Simulation summary

rev-vdW-DF2//r2SCAN+rVV10 run on initially clean Si(111)-(2×2) adatom–rest-atom surface after adsorption of 2.6 Cl atoms per nm², removal of one surface atom as SiCl2(g), 1.53 nm² cell (remark: not checked against measurements; a rebuilt layer, which a real surface needn't reach; an upper bound) finished: minimum removal energy over the sites sampled, any ligands coming from the surface = 4.18 eV
rev-vdW-DF2 run on α-cristobalite SiO2(101) with 4.9 single silanols per nm², band of the C-C stretch of CH bonded to two C and Ru (the lower in wavenumber of 2 such; one mode per cell) at the reacting site after the step O-H* + RuCp2 → O-Ru(C5H5)* + CpH, 1.6 nm² cell (remark: such values missed their lab check in r2SCAN+rVV10; the product may have lower forms) finished: vibrational frequency in the harmonic approximation = 1095 cm^-1
hybrid DFT (HSE06) run on MgO, titanium substitutional on magnesium, charge 0, spin 1, about C2h symmetry, nucleus: O with 5 Mg at 2.03 to 2.10 Å and 1 Ti at 2.19 Å, 2.19 Å from the atom with the most spin, mean of 2 alike finished: ¹⁷O HFC principal value Aii (lowest in magnitude) = -0.19 MHz, intermediate-magnitude principal value of the ¹⁷O hyperfine tensor = -0.70 MHz, principal component of A(¹⁷O) with the largest absolute value = 4.46 MHz, core-polarization contribution to the ¹⁷O isotropic hyperfine coupling constant = 1.49 MHz
DFT (r2SCAN) run on amorphous In-Ga-O with In:Ga = 2:1, O atom (bonded to 3 In and 1 Ga; 2.08 Å from the defect) at an O vacancy holding two H (charge +2; as one H on metal and a hydroxyl; the missing O was bonded to 1 In and 2 Ga; nearest metals Ga at 2.0 Å, Ga at 2.1 Å, In at 2.4 Å, In at 3.0 Å and Ga at 3.7 Å) (remark: not checked against measurements; a learned potential made the glass; without the cell's charged background, about 0.2 eV higher per unit of positive charge; with the core hole its sign may differ) finished: O 1s binding energy shift without final-state effects, relative to the O average in the defect-free film = -0.17 eV, initial-state chemical shift of the O 1s XPS binding energy from the same atom's defect-free value = 0.21 eV
DFT (r2SCAN) run on 4H-SiC (space group P6_3mc), carbon on the silicon site complexed with a vanadium substitutional on silicon, 4H polytype, charge 0, C1 symmetry, atom: the defect's C, with 4 C as neighbours finished: Einstein frequency along the stiffest axis (all other atoms fixed) = 724 cm^-1, ν̃_E (intermediate-stiffness axis, all other atoms fixed) = 690 cm^-1, single-atom vibrational frequency in the softest direction with all other atoms frozen = 679 cm^-1
rev-vdW-DF2 run on subsurface interstitial O under the Ir(111) surface, the most weakly bound atom of an adsorbed layer of 15.5 O atoms/nm² (9 per cell), with the others left on the surface, most stable site 2.15 to 4.3 Å deep (remark: this method missed its lab check on pure metals; reference state: metastable, as a structure with a displaced host atom lies lower) finished: energy referenced to oxygen adsorbed on the surface = 2.01 eV
r2SCAN+rVV10 run on a shorted capacitor of polar (Pca21) HfO2 (001) between Mo(110) electrodes, 8 cation planes thick, bcc Mo strained to fit the film, abrupt single-domain model, polarization counted from cubic fluorite, with 1/2 O removed for each outermost cation at its top interface, polarized toward the top interface, at the interface that the polarization points toward (remark: not checked against measurements; the film reconstructed here) finished: N_contacts/A for O(film)–Mo(electrode) = 7.6 per nm², shortest O(film)–Mo(electrode) distance = 2.13 Å, mean contact distance between the film's oxygen and the electrode's molybdenum atoms = 2.26 Å, N_contacts/A for Hf(film)–Mo(electrode) = 31.8 per nm², shortest Hf(film)–Mo(electrode) distance = 2.68 Å, mean contact distance between the film's hafnium and the electrode's molybdenum atoms = 3.21 Å
DFT (r2SCAN) run on non-crystalline In–Ga–Zn oxide with [In]:[Ga]:[Zn] = 2:3:1, O atom (bonded to 1 In, 1 Ga and 1 Zn; 1.54 Å from the defect) at interstitial H (charge -1; as a hydroxyl; nearest metals Zn at 2.3 Å, Zn at 2.4 Å, In at 2.6 Å, Ga at 2.6 Å and Ga at 2.7 Å) (remark: such values missed their lab check; a learned potential made the glass; metals trap two of the electrons, and in HSE06 such forms are almost never as stable as charge +1; includes a lasting rearrangement of the glass) finished: ¹⁷O QCC (C_Q) = -3.69 MHz, EFG tensor asymmetry = 0.82
r2SCAN+rVV10 run on β-Si3N4(0001) surface with 6.0 NH2 groups and 6.0 NH groups per nm², etch step (*N)2SiF2 + CHF3(g) → (*N)SiF3 + *N(CHF2) (CHF3 breaking the Si-N back bond; once the site has reacted with 1 HF; the site also has a dative bond to *NH2), 1.50 nm² cell finished: Si-F distance at the transition state (a bond that the reaction forms) = 1.78 Å, N-C distance at the transition state (a bond that the reaction forms) = 2.50 Å, scissile F–C bond length in the transition structure = 2.27 Å, scissile Si–N bond length in the transition structure = 1.95 Å
rev-vdW-DF2 run on single Ru adatom on bare rutile TiO2(110), unreacted with the surface (remark: the same calculation in r2SCAN+rVV10 missed its lab check; the intact adatom is only metastable; depends on the slab's thickness) finished: energy gain on adsorption of an isolated atom, E(slab) + E(free atom) − E(adatom/slab) = 3.08 eV
rev-vdW-DF2//r2SCAN+rVV10 run on hydroxylated α-Al2O3(1-102), with 4.1 terminal OH and 4.1 bridging OH per nm², after replacing 5.8 OH per nm² by F, 1.22 nm² cell (remark: a rebuilt layer, which a real surface needn't reach; the starting surface has a lower form) finished: shift of the vacuum level from the unmodified surface, relative to the potential deep in the slab = 1.02 eV
ωB97M-V/SMD//B3LYP-D4 with no outer waters run on [Ni(C2H4NO2)3]− in water, octahedral, triplet, ligand bound by 3 amine N and 3 carboxyl O; ligand, in any protonation state: glycinate finished: smallest Ni–O_carboxyl WBI = 0.16, maximum Ni–O(carboxyl) Wiberg bond index (WBI) = 0.17, Wiberg index of the nickel–amine nitrogen bond = 0.20
r2SCAN ΔSCF on HSE06 geometries run on Si3N4 on the polar faces of Al0.25Ga0.75N, N atom (bonded to 2 Si at 1.72 Å and 1 Ga at 1.90 Å; 2.8 Å from the defect's centre; 1.2 Å into the amorphous Si3N4 from the interface at the metal face (0001) of Al0.25Ga0.75N) at an N dangling bond (backed by two Si and one Ga) (charge 0; spin moment 1 μB; 1.3 Å into the amorphous Si3N4 from the interface at the metal face (0001) of Al0.25Ga0.75N) in a stack (remark: atoms' shifts narrowly missed their lab check; one small model of the interface; the mean of any spin-split line; the carrier is trapped on other atoms nearby) finished: N 1s binding energy shift with respect to the same atom without the defect = -0.04 eV
rev-vdW-DF2 run on N2 on MeCp-covered Ru(0001) (MeCp coverage 1.9 nm⁻²), 1.59 nm² cell (remark: this method missed its lab check on clean surfaces) finished: adsorbate binding energy (negative = attractive) = -0.83 eV
HSE06 on r2SCAN geometries run on AlAs:C (F-43m, N_C = 6.8×10²⁰ cm⁻³, 3.12% of Al sites), periodic array of neutral dopants, at the undoped r2SCAN lattice, no spin-orbit coupling (remark: not checked against measurements; other states lie between the host-like edges) finished: computed bandgap shift upon doping, measured between the host-like band edges = -0.030 eV, computed energy gap between the highest occupied and lowest unoccupied bands of the doped cell on the k-point mesh = 0.041 eV
ωB97M-V//ωB97X-D3(BJ) run on gas-phase protolysis Nb((CH3)3CN)(N(CH3)2)3 + CH3OH → Nb((CH3)3CN)(N(CH3)2)2(CH3O) + HN(CH3)2 finished: Eckart tunnelling factor κ at 100 °C for the highest TS = 1, Eckart tunnelling factor κ at 200 °C for the highest TS = 1, Eckart tunnelling factor κ at 300 °C for the highest TS = 1, Eckart tunnelling factor κ at 400 °C for the highest TS = 1